- Ag_Al substitution at the Σ3 (111)[1-10] STGB in CsCl-type NiAl, 1.76 at/nm² of solute: r2SCAN meta-GGA shortest Ag–Ni interatomic distance 2.69 Å, shortest Ag–Al interatomic distance 2.89 Å, silver solute charge by Bader partitioning -0.34 e, normal expansion relative to the clean grain boundary 0.02 Å